{"compound": "InGaZnO4", "space_group": "#10", "system": "interstitial F (F_i), ordered-cation model, N↑ − N↓ equivalent to 3 μB at q = +2 and 2 μB at q = +1, q = +1 not in its lowest-energy configuration but a metastable one", "method": "HISS", "remark": "the same atoms are lower as another defect; such values missed their lab check", "effective mode energy in charge state +2, one-dimensional +2/+1 configuration coordinate [meV]": 24, "reorganization energy in charge state +1, from the optimized geometry of charge state +2 [eV]": 1.59, "Huang–Rhys factor on the q = +1 potential energy surface, starting from the q = +2 structure": 48, "effective mode energy in charge state +1, one-dimensional +2/+1 configuration coordinate [meV]": 30, "emission FWHM at 0 K for electron capture in charge state +2 [eV]": 0.54}
{"compound": "baddeleyite-type HfO2", "system": "substitutional Sr impurity at the Hf site (Sr_Hf), total spin moment of 0 μB in the 0 charge state and 1 μB in the -1 charge state, with a metastable structure in the 0 charge state", "method": "DD-r²SCAN", "remark": "one charge is never the lowest (negative U); such values missed their lab check", "effective mode energy in charge state 0, one-dimensional 0/-1 configuration coordinate [meV]": 43, "reorganization energy in charge state -1, from the optimized geometry of charge state 0 [eV]": 4.40, "Huang–Rhys factor on the q = -1 potential energy surface, starting from the q = 0 structure": 140, "effective mode energy in charge state -1, one-dimensional 0/-1 configuration coordinate [meV]": 30}
{"compound": "β-Si3N4", "space_group": "P63/m", "system": "P on Si's site next to interstitial H, net spin 1 μB at charge +1 and 0 μB at charge 0", "method": "DFT (r2SCAN)", "remark": "it has rearranged away from the named sites; one charge is never the lowest (negative U); such values missed their lab check", "effective mode energy in charge state +1, one-dimensional +1/0 configuration coordinate [meV]": 54, "reorganization energy in charge state 0, from the optimized geometry of charge state +1 [eV]": 1.33, "Huang–Rhys factor on the q = 0 potential energy surface, starting from the q = +1 structure": 20, "effective mode energy in charge state 0, one-dimensional +1/0 configuration coordinate [meV]": 61, "emission FWHM at 0 K for electron capture in charge state +1 [eV]": 0.67}